At the hybrid DFT (HSE06) level, ZnS (P6_3mc, no. 186) (-0.5% uniaxial strain along [1-100]) shows a theoretical smallest direct gap of 3.275 eV, an energy relative to the unstrained cell of 0.151 meV/atom and a uniaxial stress, positive in tension of -0.490 GPa. Experiment gives unstrained ZnS (sphalerite, F-43m) a band gap of 3.54 eV (298 K). At the PBEsol+D3(BJ) level, Al4AsSb3 (P-4m2, no. 115) shows a theoretical smallest direct gap of 0.887 eV. According to vdW-DF-cx, CsKAgSb (P2_1/m, no. 11) (-2.4% biaxial strain in the (001) plane) has a theoretical smallest direct gap of 1.095 eV. According to PBEsol+D3(BJ), Ba2CdH6 (Fm-3m, no. 225) has a theoretical smallest direct gap of 1.468 eV. At the MS2 level, MgZrIrIn (F-43m, no. 216) (-1.5% uniaxial strain along [110]) shows a theoretical smallest direct gap of 1.335 eV. According to M06-SX, NaKInGaF6 (F-43m, no. 216) has a theoretical smallest direct gap of 5.502 eV. At the DD-RSH-CAM level, Ge3O4 (P21/c) (+0.75% uniaxial strain along [001]) shows a theoretical smallest direct gap of 3.977 eV. At the SCAN+rVV10 level, CdZn3SSe3 (P3m1, no. 156) (on the lattice of MgZn3SSe3) shows a theoretical smallest direct gap of 1.382 eV. At the hybrid DFT (HSE06) level, SnSi3CGe3 (Pmm2) shows a theoretical smallest direct gap of 0.607 eV and a hole mass (harmonic mean over directions) of 0.159 m_e. At the rev-vdW-DF2 level, TlCdInI2Br4 (C2, no. 5) shows a theoretical smallest direct gap of 1.847 eV. At the M08-SO level, RbK2H2F (I4/mmm, no. 139) (-0.75% biaxial strain in the (001) plane) shows a theoretical smallest direct gap of 6.807 eV. At the hybrid DFT (HSE06) level, Bi2Se3 (R-3c, no. 167) shows a theoretical smallest direct gap of 1.491 eV. Measurements on Bi2Se3 (tetradymite type, R-3m) find a band gap of 0.28 eV. According to hybrid DFT (HSE06), Ga3P2As (I-4m2, no. 119) has a theoretical smallest direct gap of 2.199 eV. According to DD-r2SCANH, Sc4InAl3N8 (R3m, no. 160) has a theoretical smallest direct gap of 2.389 eV. According to GLLB-SC, MgV2O6 (C2/m, no. 12) (at 4 GPa) has a theoretical smallest direct gap of 4.048 eV. At the DD-r2SCANH level, In3Al2P4Sb (Imm2, no. 44) (+1.6% uniaxial strain along [100], other dimensions held) shows a theoretical smallest direct gap of 1.562 eV.